{"formula": "W₅Ta", "sg": "C2/m", "case": "(110)-oriented surface, thickness t = 6.0 Å", "xc": "DFT-HSE06", "mean density of states in a window of roughly ±0.2 eV centred on EF [states/eV per atom]": 0.586}
{"formula": "Ag₇Cr", "sg": "Fm3̄m", "case": "neutral Ag vacancy (VAg) (next to 10 Ag and 2 Cr), supercell of 32 atoms, under chromium-rich conditions", "xc": "DFT-HSE06", "remark": "doubtful: it includes the strain energy of another functional's geometry", "formation energy [eV]": 0.92}
{"formula": "Al₃GaN₃P", "sg": "Pm", "xc": "DFT-r2SCAN", "cell length a [Å]": 5.326, "b lattice parameter [Å]": 3.291, "c-axis length [Å]": 5.803, "density [g cm⁻³]": 3.652, "mean nearest-neighbour distance [Å]": 1.952, "mean separation ⟨d⟩ between phosphorus and its 4 closest neighbors [Å]": 2.239}
{"formula": "LaAgSeTe", "sg": "P21/c", "case": "neutral Te-on-Se antisite, 32-atom cell", "xc": "DFT-r2SCAN", "computed largest gap near EF [eV]": 0.927, "computed E_LUMO − E_HOMO [eV]": 0.927}
{"formula": "Pd₂Ca₃As₄", "sg": "C2/m", "xc": "MACE-MPA-0 (machine-learned potential)", "cell volume per atom [Å³ per atom]": 22.1}
{"formula": "ZnHf₄N₂S", "sg": "P6̄m2", "case": "substitutional C on the N site (CN), site fraction 1/8", "xc": "vdW-DF3-opt1", "mean density of states in a window of roughly ±0.4 eV centred on EF [states/eV per atom]": 0.305}
{"formula": "Al₄La₃Si₆", "sg": "P3̄m1", "case": "substitutional Ba on the La site (BaLa) (6-fold site), site fraction 1/12", "xc": "DFT-HSE06", "ΔE_sub [eV]": 1.00}
{"formula": "Al₃PAs₂", "sg": "I4̄m2", "case": "(100)-oriented surface, thickness t = 4.0 Å", "xc": "HSE12", "computed lowest direct band-gap energy E_dir [eV]": 3.178}
{"formula": "RhZrMg", "sg": "P4/nmm", "case": "(100)-oriented surface, thickness t = 16.2 Å", "xc": "DFT-HSE06", "mean density of states in a window of roughly ±0.2 eV centred on EF [states/eV per atom]": 0.447}
{"formula": "ZrBaO₃", "sg": "R3̄c", "case": "(101̄0)-oriented surface, thickness t = 5.1 Å", "xc": "HSEsol", "electron affinity χ [eV]": 1.18}
{"formula": "Zn₇MgO₈", "sg": "C2/m", "case": "substitutional Ni on the Zn site (NiZn) (site 1 of 4), site fraction 1/21", "xc": "DFT-PBEsol", "total magnetization of the cell [μB]": 2, "maximum spin magnetic moment on a single atom [μB]": 1.525}
{"formula": "Zn₂BaSb₂", "sg": "Pnma", "case": "(010)-oriented surface, thickness t = 4.5 Å", "xc": "DFT-PBEsol", "surface formation energy [J m-2]": 0.53}
{"formula": "SnInY₄C₂", "sg": "P6̄m2", "xc": "DFT-r2SCAN", "cell length a [Å]": 3.625, "c-axis length [Å]": 16.01}
{"formula": "InCuSrS₃", "sg": "Cmcm", "case": "substitutional Br on the S site (BrS) (5-fold site), site fraction 1/18", "xc": "DFT-HSE06", "remark": "doubtful: it includes the strain energy of another functional's geometry", "ΔE_sub [eV]": 0.50}
{"formula": "ZnBe₂Se₃", "sg": "Cc", "case": "(010)-oriented surface, thickness t = 5.6 Å", "xc": "DFT (LDA)", "ionization potential (IP) [eV]": 6.12}
{"formula": "MnBi₂ZnO₆", "sg": "R3", "case": "substitutional Hg on the Zn site (HgZn), site fraction 1/4", "xc": "DFT-PBEsol", "total magnetization of the cell [μB]": 12, "maximum spin magnetic moment on a single atom [μB]": 2.465}
{"formula": "Rb₂TeSe₂", "sg": "Cmc2₁", "case": "(110)-oriented surface, thickness t = 12.7 Å", "xc": "DFT-HSE06", "computed electronic band gap [eV]": 1.96}
{"formula": "In5AlAs4Sb2", "sg": "P3m1", "case": "Sn substituting for In (site 2 of 5), 1 in 15", "xc": "r2SCAN+SOC", "remark": "doubtful: it includes the strain energy of another functional's geometry", "ΔE_sub [eV]": 1.12}
{"formula": "Ga₆Rh₄Sr", "sg": "P6̄m2", "xc": "DFT-HSE06", "mean density of states in a window of roughly ±0.4 eV centred on EF [states/eV per atom]": 0.341}
{"formula": "zinc-blende CdS", "sg": "F4̄3m", "case": "substitutional Ge on the Cd site (GeCd), site fraction 1/16", "xc": "DFT-r2SCAN", "cell length a [Å]": 5.899, "average bond length at the dopant site (4 nearest neighbors) [Å]": 2.603, "lattice volume change on a per-atom basis [%]": 0.590}
{"formula": "SnAg₂SrS₃Se", "sg": "P1", "case": "neutral native S interstitial (Sᵢ), simulation box of 32 atoms", "xc": "DD-r2SCANH", "computed largest gap near EF [eV]": 1.592, "computed E_LUMO − E_HOMO [eV]": 1.592}
{"formula": "TaSeTe", "sg": "P3m1", "case": "2D form, 2-layer", "xc": "TM", "mean density of states in a window of roughly ±0.2 eV centred on EF [states/eV per atom]": 0.665}
{"formula": "Ti4Mn3Rh", "sg": "Pmmm", "case": "Re substituting for Mn (site 1 of 2), 1 in 12", "xc": "DFT-r2SCAN", "remark": "doubtful", "mean density of states in a window of roughly ±0.4 eV centred on EF [states/eV per atom]": 0.688, "spin polarisation in the vicinity of the Fermi level [%]": -61.46, "total magnetization of the cell [μB]": 6.264, "maximum spin magnetic moment on a single atom [μB]": 2.064}
{"formula": "CdRb₂O₂", "sg": "Pbcn", "case": "(001)-oriented surface, thickness t = 6.3 Å", "xc": "DFT-PBEsol", "electron affinity χ [eV]": 1.19}
{"formula": "Cs₃Ho₂YSe₆", "sg": "C2/m", "xc": "DFT-PBEsol", "remark": "not the ground state; doubtful: the cells may be in different spin or electronic states, so their differences needn't come from the stated change", "maximum spin magnetic moment on a single atom [μB]": 3.787, "ΔH_mix relative to HoCsSe₂ (R3̄m) and YCsSe₂ (R3̄m) [meV per atom]": 0.985}
{"formula": "SnAu₂Sb₂", "sg": "R3̄m", "xc": "SOGGA11", "mean density of states in a window of roughly ±0.4 eV centred on EF [states/eV per atom]": 0.479}
{"formula": "Ga2Al5As7", "sg": "Cm", "case": "neutral As interstitial, 42-atom cell, from the pure elements", "xc": "DFT-PBEsol", "formation energy [eV]": 3.27}
{"formula": "Al₂In₃As₄Sb", "sg": "Imm2", "case": "(100)-oriented surface, thickness t = 8.5 Å", "xc": "DFT-HSE06", "electron affinity χ [eV]": 3.77}
{"formula": "ScLuY₂O₆", "sg": "P6̄m2", "case": "(112̄0)-oriented surface, thickness t = 3.6 Å", "xc": "DFT-r2SCAN", "surface formation energy [J m-2]": 1.18}
{"formula": "Al₃NP₂", "sg": "P3m1", "case": "neutral P-on-Al antisite (PAl) (site 1 of 6), simulation box of 48 atoms", "xc": "LAK", "remark": "doubtful", "total magnetization of the cell [μB]": 0.125, "maximum spin magnetic moment on a single atom [μB]": 0.032}
{"formula": "In2Ga3P4As", "sg": "Cm", "case": "neutral In vacancy (next to 3 As and 1 P), 30-atom cell, from the pure elements", "xc": "DFT-PBEsol", "formation energy [eV]": 2.10}
{"formula": "LiKBr₂", "sg": "Cmcm", "case": "(010)-oriented surface, thickness t = 21.7 Å", "xc": "DFT-HSE06", "computed lowest direct band-gap energy E_dir [eV]": 5.273}